crystal & symmetry & case & functional & result \\
\hline
Cs$_{2}$AgBiF$_{6}$ & Fm-3m & - & hybrid DFT (HSE06) & calculated lowest direct bandgap 5.15 eV \\
BaCu$_{2}$Se$_{2}$ & Pnma & nonmagnetic calculation & DFT (r2SCAN) & ρ 6.47 g/cc; E$_{coh}$ 4.03 eV per atom \\
RbAcSn2O6 & P4/mmm & - & r2SCANh & calculated VBM–CBM gap 2.80 eV \\
Ti$_{2}$Ta$_{3}$Pt$_{3}$ & P6$_{3}$/mcm & - & DFT (r2SCAN) & cell volume per atom 16.7 Å³ per atom \\
LiFeAs (lithium iron arsenide) & P4/nmm & - & hybrid DFT (HSE06) & calculated lowest direct bandgap 1.02 eV \\
CoMoCl$_{5}$ & P4/n & - & r2SCAN+rVV10 & formation energy per atom -1.10 eV per atom \\
TiInB & P63/mmc & - & DFT (r2SCAN) & ρ 6.60 g/cc; E$_{hull}$ (compound itself excluded from the hull) 93 meV atom⁻¹; E$_{coh}$ 5.02 eV per atom; N(E$_{F}$) 0.52 per eV per atom \\
CeMg$_{2}$Ge$_{2}$ & P-3m1 & - & DFT-PBE & formation energy per atom -0.49 eV per atom \\
scheelite-type sodium rhenate(VII) & - & - & DD-RSH-CAM with spin-orbit coupling & calculated VBM–CBM gap 7.24 eV \\
Cs$_{4}$CrS$_{5}$ & Cc & - & DFT-PBE & formation energy per atom -0.97 eV per atom \\
Co$_{3}$Rh & Pm-3m & - & DFT (r2SCAN) & formation energy per atom 0.00 eV per atom \\
Ti4N5 & I4/m & - & DFT-PBE & ρ 4.70 g/cc; E$_{hull}$ (compound itself excluded from the hull) 45 meV atom⁻¹; E$_{coh}$ 6.76 eV per atom; N(E$_{F}$) 0.23 per eV per atom \\